Simulation summary

DFT (PBEsol) run on (001)-oriented Sc2ZrN3 surface (#71), 4.8-Å-thick slab finished: density of states within about 0.2 eV of the Fermi level = 0.378 states/eV per atom
HSE06 hybrid DFT run on Sr4Nb3O10 (#139), Y-for-Sr substitution (YSr) (9-fold site), 1 out of 8 finished: substitution energy = 1.0 eV
MS-B86bl run on 2H-SiC, Au-for-Si substitution (AuSi), with 2.78% gold (remark: doubtful: the moment doesn't fit the electron count, so bands are partly filled on this k-mesh) finished: net spin moment of the cell = 1.221 μB, largest spin moment on one atom = 0.242 μB
GW (G₀W₀@r²SCAN) run on Sn3S4Se2 (#146), 2D form, layer count 1 finished: calculated band gap = 2.9 eV
vdW-DF-cx run on Mn2IrO4 (Cmmm) finished: density of states within about 0.4 eV of the Fermi level = 0.280 states/eV per atom, spin polarisation near the Fermi level = 62.54 %, largest spin moment on one atom = 4.030 μB
DFT (PBEsol) run on (110)-oriented Nb5Mo4Ru surface (#123), 4.5-Å-thick slab finished: work function = 4.5 eV
MACE-MPA-0 (machine-learned potential) run on Ag7Cu2 (#12), neutral Ag-site vacancy (VAg) (site 3 of 4), 36-atom cell, Cu-rich growth conditions finished: formation energy = 0.9 eV
rev-vdW-DF2 run on (010)-oriented Cu2HgGeS3Te surface (#8), 7.9-Å-thick slab finished: ionization potential = 5.6 eV